First-principles data

Ca2Mg3InZn8 (space group P-4m2) | MS0 (remark: doubtful: it includes the strain energy of another functional's geometry) | alloy formation enthalpy from the I4/mmm parent compounds CaMg2Zn4 and CaIn2Zn4 -30.76 meV per atom